r2SCAN+rVV10//rev-vdW-DF2 gives SiCl(ads) on Cu(111) (0.9 nm² of surface per periodic cell) a mean formation energy per adsorbate at 1.1 per nm², referenced to SiH4(g), HCl(g) and H2(g) of -1.17 eV, a mean formation energy per adsorbate at 3.3 per nm², referenced to SiH4(g), HCl(g) and H2(g) of -1.49 eV, a mean formation energy per adsorbate at 4.4 per nm², referenced to SiH4(g), HCl(g) and H2(g) of -1.45 eV, a mean formation energy per adsorbate at 5.5 per nm², referenced to SiH4(g), HCl(g) and H2(g) of -1.45 eV, a mean formation energy per adsorbate at 6.7 per nm², referenced to SiH4(g), HCl(g) and H2(g) of -1.40 eV and a mean formation energy per adsorbate at 10.0 per nm², referenced to SiH4(g), HCl(g) and H2(g) of -1.20 eV.